First-principles data

| Formula | Functional | Remark | Result |
|---|---|---|---|
| Mo(100) [Im-3m]/RuO2(110) [P42/mnm] | r²SCAN+rVV10 | - | work of separation 5.21 J/m²; shortest distance across 2.02 Å; contact potential -1.59 eV |
| Cu6Sn5(100) [C2/c]/TiO2(101) [I41/amd] | r²SCAN+rVV10 | this method failed a lab check: work of separation | work of separation 0.676 J/m² |